Calculated properties

According to DFT (PBE), the (112̄0) surface of TaVC₂ in R3̄m (4.6 Å thin film) has a surface energy γ of 3.3 J m-2.
At the DFT (PBEsol) level, the (112̄0) surface of Al₂AsBi in R3m (4.3 Å thin film) shows a surface energy γ of 0.5 J m-2.